Simulation summary

| Compound | Space group | System | Functional | Remark | Result |
|---|---|---|---|---|---|
| VAl3 | I4/mmm | cleavage on the (110) plane, D022 structure, cut between atomic planes 1.32 Å apart, with Al outermost on one side and V and Al on the other | DFT-r2SCAN | r2SCAN probably overstates the clean faces' magnetism | cleavage stress σ at an opening of 1.4 Å (unrelaxed) 13.2 GPa; cleavage stress σ at an opening of 1.9 Å (unrelaxed) 7.45 GPa; cleavage stress σ at an opening of 2.6 Å (unrelaxed) 2.98 GPa; cleavage stress σ at an opening of 3.6 Å (unrelaxed) 0.99 GPa |
| cubic Mo | Im-3m | (100) cleavage through a layer of substitutional P on Mo sites, 2.52 P per nm² or 1 per 4 primitive cells of the plane, neutral cell, cut between atomic planes 1.58 Å apart | DFT-r2SCAN | r2SCAN probably overstates the clean faces' magnetism | cleavage stress σ at an opening of 0.25 Å (unrelaxed) 29.5 GPa; cleavage stress σ at an opening of 0.45 Å (unrelaxed) 37.8 GPa; cleavage stress σ at an opening of 0.58 Å (unrelaxed) 39.0 GPa; cleavage stress σ at an opening of 0.65 Å (unrelaxed) 38.7 GPa; cleavage stress σ at an opening of 0.9 Å (unrelaxed) 35.1 GPa; cleavage stress σ at an opening of 1.4 Å (unrelaxed) 24.4 GPa |